{"compound": "Pt2SSe3", "space_group": "P2/m", "system": "-4.5% uniaxial strain along [010]", "method": "PBE+D3(BJ)", "remark": "doubtful: the average over energy may be far from the value at the Fermi level itself, and can even change the other way", "density of states N(E) averaged over approximately EF ± 0.4 eV [states/eV per atom]": 0.227}
{"compound": "trigonal CsBiRe₂O₈", "space_group": "P-3m1, #164", "system": "+3% biaxial strain in the (0001) plane", "method": "DFT-r2SCAN", "density of states N(E) averaged over approximately EF ± 0.4 eV [states/eV per atom]": 0.523, "mean in-plane normal stress in the tension-positive convention [GPa]": 1.437}
{"compound": "hexagonal ordered Hf₁.₅Ti₀.₅AlC", "space_group": "P-6m2, #187", "method": "DFT-PBE", "density of states N(E) averaged over approximately EF ± 0.4 eV [states/eV per atom]": 0.346}
{"compound": "hexagonal HfW₃C₂", "space_group": "P6₃/mmc, #194", "system": "+1% biaxial strain in the (0001) plane", "method": "DFT-PBEsol", "density of states N(E) averaged over approximately EF ± 0.4 eV [states/eV per atom]": 0.746, "strain energy [meV per atom]": 3.225, "mean in-plane normal stress in the tension-positive convention [GPa]": 4.112}
{"compound": "monoclinic Ru₃MnO₈", "space_group": "C2/m, #12", "system": "+1.5% biaxial strain in the (001) plane", "method": "DFT-PBE", "density of states N(E) averaged over approximately EF ± 0.4 eV [states/eV per atom]": 0.601, "spin polarization P close to the Fermi level [%]": 4.32, "maximum site-projected spin moment [μB]": 2.314, "strain energy [meV per atom]": 3.966, "mean in-plane normal stress in the tension-positive convention [GPa]": 4.140}
{"compound": "C14 TiMn₂", "method": "DFT-PBE", "density of states N(E) averaged over approximately EF ± 0.4 eV [states/eV per atom]": 1.287}
{"compound": "rhombohedral LiZr₄N₄Cl₄", "space_group": "R-3m, #166", "system": "+0.75% biaxial strain in the (0001) plane", "method": "DFT (LDA)", "density of states N(E) averaged over approximately EF ± 0.4 eV [states/eV per atom]": 0.154}
{"compound": "monoclinic Hf₂Ti₅IrSi₈", "space_group": "Pm, #6", "system": "+2.4% biaxial strain in the (010) plane", "method": "r2SCAN+SOC", "density of states N(E) averaged over approximately EF ± 0.4 eV [states/eV per atom]": 0.466}
{"compound": "In5Au2Sb7", "space_group": "R3m", "system": "on the lattice of In5Ga2Sb7", "method": "LAK", "density of states N(E) averaged over approximately EF ± 0.4 eV [states/eV per atom]": 0.275}
{"compound": "Pb2Si4CGe5", "space_group": "P3m1", "system": "at 4.5 GPa", "method": "DFT-r2SCAN", "density of states N(E) averaged over approximately EF ± 0.4 eV [states/eV per atom]": 0.324}
{"compound": "hcp In", "method": "PBE+D3(BJ)", "density of states N(E) averaged over approximately EF ± 0.4 eV [states/eV per atom]": 0.472, "relative energy vs. the R-3m polymorph [meV per atom]": -0.81}
{"compound": "orthorhombic LuCu₆Al₆", "space_group": "Immm, #71", "method": "WC", "density of states N(E) averaged over approximately EF ± 0.4 eV [states/eV per atom]": 0.280}
{"compound": "WTi3Se5Te3", "space_group": "P3m1", "system": "at 1 GPa", "method": "rVV10", "density of states N(E) averaged over approximately EF ± 0.4 eV [states/eV per atom]": 0.565}
{"compound": "hexagonal WMo₂ReS₈", "space_group": "P-6m2, #187", "method": "DFT-r2SCAN", "density of states N(E) averaged over approximately EF ± 0.4 eV [states/eV per atom]": 0.241}
{"compound": "trigonal In₃NAsSb", "space_group": "P3m1, #156", "system": "at 0.5 GPa", "method": "DFT-r2SCAN", "density of states N(E) averaged over approximately EF ± 0.4 eV [states/eV per atom]": 0.123}
{"compound": "monoclinic ordered Ge₀.₈₁₂₅Sn₀.₁₈₇₅", "space_group": "Cm, #8", "method": "DFT-PBEsol", "density of states N(E) averaged over approximately EF ± 0.4 eV [states/eV per atom]": 0.091}
{"compound": "C14 Be₂Fe", "space_group": "P6₃/mmc, #194", "method": "PW91", "density of states N(E) averaged over approximately EF ± 0.4 eV [states/eV per atom]": 0.384, "spin polarization P close to the Fermi level [%]": -10.44, "maximum site-projected spin moment [μB]": 1.835}
{"compound": "VMo3S6Se2", "space_group": "Pm", "system": "on the lattice of TaMo3S6Se2", "method": "PBE+D3(BJ)", "remark": "doubtful", "density of states N(E) averaged over approximately EF ± 0.4 eV [states/eV per atom]": 0.257}
{"compound": "CuCo2O2S2", "space_group": "Imma", "method": "LAK", "remark": "doubtful", "density of states N(E) averaged over approximately EF ± 0.4 eV [states/eV per atom]": 0.431}
{"compound": "rhombohedral Ta₃Mo₃Co₇", "space_group": "R3m, #160", "method": "BLYP", "density of states N(E) averaged over approximately EF ± 0.4 eV [states/eV per atom]": 1.097}
{"compound": "hexagonal Zr₄AlN₃", "space_group": "P6₃/mmc, #194", "method": "DFT (LDA)", "density of states N(E) averaged over approximately EF ± 0.4 eV [states/eV per atom]": 0.272}
{"compound": "rhombohedral Mo₆CaS₈", "space_group": "R-3, #148", "system": "+1.6% uniaxial strain along [0001]", "method": "GFN1-xTB (tight binding)", "density of states N(E) averaged over approximately EF ± 0.4 eV [states/eV per atom]": 0.557, "strain energy [meV per atom]": 2.035, "stress along the uniaxial loading direction (positive for tension) [GPa]": 2.268}
{"compound": "orthorhombic Co₂Ni₃Si₁₀", "space_group": "Immm, #71", "system": "+0.8% uniaxial strain along [010]", "method": "optB88-vdW", "density of states N(E) averaged over approximately EF ± 0.4 eV [states/eV per atom]": 0.170}
{"compound": "orthorhombic Ca₃Ga₈", "space_group": "Immm, #71", "method": "DFT-r2SCAN", "density of states N(E) averaged over approximately EF ± 0.4 eV [states/eV per atom]": 0.311}
{"compound": "MnP-type FeAs", "method": "rev-vdW-DF2", "density of states N(E) averaged over approximately EF ± 0.4 eV [states/eV per atom]": 0.650, "maximum site-projected spin moment [μB]": 0.984, "measured": "ordered moment 0.5 μB (MnP type, for Fe, double-helical magnetic order)"}
{"compound": "Ta8C5", "space_group": "R-3m", "method": "DFT-PBEsol", "density of states N(E) averaged over approximately EF ± 0.4 eV [states/eV per atom]": 0.429}
{"compound": "monoclinic Sc₅YN₆", "space_group": "C2/m, #12", "method": "DFT-PBEsol", "density of states N(E) averaged over approximately EF ± 0.4 eV [states/eV per atom]": 0.042}
{"compound": "orthorhombic Ru₁₁Rh", "space_group": "Amm2, #38", "system": "-2.4% biaxial strain in the (010) plane", "method": "DFT-r2SCAN", "density of states N(E) averaged over approximately EF ± 0.4 eV [states/eV per atom]": 0.771, "mean in-plane normal stress in the tension-positive convention [GPa]": -18.08}
{"compound": "hexagonal TaVN₂", "space_group": "P-6, #174", "method": "AM05", "density of states N(E) averaged over approximately EF ± 0.4 eV [states/eV per atom]": 0.243}
{"compound": "La2Zn17", "space_group": "R-3m", "method": "r2SCAN+SOC", "density of states N(E) averaged over approximately EF ± 0.4 eV [states/eV per atom]": 0.248}
{"compound": "monoclinic InCuO", "space_group": "C2/c, #15", "system": "at 5 GPa", "method": "DFT-r2SCAN", "remark": "doubtful: the average over energy may be far from the value at the Fermi level itself, and can even change the other way", "density of states N(E) averaged over approximately EF ± 0.4 eV [states/eV per atom]": 0.171}
{"compound": "ZnMn2Se4", "space_group": "Fd-3m", "method": "DFT-PBE", "density of states N(E) averaged over approximately EF ± 0.4 eV [states/eV per atom]": 0.445, "spin polarization P close to the Fermi level [%]": 60.42, "maximum site-projected spin moment [μB]": 3.767}